Cd₂HgTe₃ (010) [Cc], film 20.7 angstroms in thickness | optB88-vdW | calculated band gap 0.62 eV
CsF₂Tl (001) [C2/m], film 5.4 angstroms in thickness | hybrid DFT (HSE06) | surface energy 0.13 J/m²